Calculated properties

| Compound | Space group | System | Theory | Remark | Result |
|---|---|---|---|---|---|
| ferroelectric lithium niobate | - | Rh_{Li} center | HSE06 | this charge state isn't settled | shortest Rh–O bond length, q = +6 1.86 Å; off-centre displacement of the Rh atom at charge +6 0.22 Å; shortest Rh–O bond length, q = +4 1.84 Å; off-centre displacement of the Rh atom at charge +4 0.22 Å; shortest Rh–O bond length, q = +3 1.95 Å; off-centre displacement of the Rh atom at charge +3 0.24 Å |
| B-niobium pentoxide | C2/c | Rh_{Nb} center | HSE06 | this charge state isn't settled | shortest Rh–O bond length, q = +4 1.74 Å; off-centre displacement of the Rh atom at charge +4 0.62 Å; shortest Rh–O bond length, q = +1 1.75 Å; off-centre displacement of the Rh atom at charge +1 0.21 Å; shortest Rh–O bond length, q = 0 1.75 Å; off-centre displacement of the Rh atom at charge 0 0.20 Å |
| ceria (CeO2) | Fm-3m | Rh_{Ce} center | DD-RSH-CAM | - | shortest Rh–O bond length, q = -3 2.03 Å; off-centre displacement of the Rh atom at charge -3 1.36 Å |
| rhombohedral yttrium oxyfluoride | - | Rh_{Y} center | r2SCAN | - | shortest Rh–O bond length, q = +3 1.76 Å; off-centre displacement of the Rh atom at charge +3 0.27 Å; shortest Rh–O bond length, q = +2 1.84 Å; off-centre displacement of the Rh atom at charge +2 0.28 Å; shortest Rh–O bond length, q = +1 1.92 Å; off-centre displacement of the Rh atom at charge +1 0.26 Å |